* RbGdCuTe3 (Cmcm): r2SCAN+rVV10 Gd-site μ_spin magnitude (incl. SOC) 7.00 Bohr magnetons, spin contribution to the total magnetic moment with SOC 6.83 μB per formula unit
* Cs2PbMnBr6 (P-3m1): r2SCAN+U+rVV10 shifted to the HSE06 gap refractive index perpendicular to the c axis at 589 nm 1.93, refractive index along the c axis at 589 nm 1.99